| Compound | Symmetry | Case | Method | Remark | Result |
|---|---|---|---|---|---|
| adsorbate-free β-Si₃N₄(0001) | - | O atom (in C5HF6O2; bonded to C, and to Si of the surface; one of 2 alike) of reacted hexafluoroacetylacetone (enol) (split into C5HF6O2 (on N and Si) and H (on N)), adsorbate coverage of 0.67 per nm² | r2SCAN on r2SCAN+rVV10 geometries | the surface is metastable, as it has a lower form; other products may be lower | Bader charge of O (ground state) -1.29 e; Bader charge of O (with the core hole, counting its charge) -0.75 e; adsorbate's gain of Bader electrons with the core hole (which overstates the charge transfer) 0.36; range of the initial-state O 1s shifts over the like atoms (highest less lowest) 0.16 eV |
| diamond cubic Si | Fd3̄m | bismuth–carbon defect pair (Bi_Si–Cᵢ), total magnetic moment 1 μB for q = 0 and 0 μB for q = -1 | r2SCAN | - | mass-weighted displacement ΔQ between the charge states (0/-1) 0.99 amu^½ Å; largest displacement of an atom between the charge states (0/-1) 0.09 Å |